Formula; Symmetry; Theory; Result
ZrNbCN; Pmma; DFT-PBEsol; enthalpy of formation -1.17 eV/atom
CoFePt2; Pmm2; LDA (VWN); "density of states within about 0.4 eV of the Fermi energy 0.981 states/eV per atom; spin polarization P close to the Fermi level -31.78 %; highest spin moment of any atom 2.952 μB"